{"compound": "SrAl4S7", "space_group": "Pmn21", "method": "r2SCAN", "calculated bandgap [eV]": 3.8}
{"compound": "monoclinic Ag2TiV2S6", "space_group": "C2/m", "method": "HSE06", "calculated bandgap [eV]": 0.6}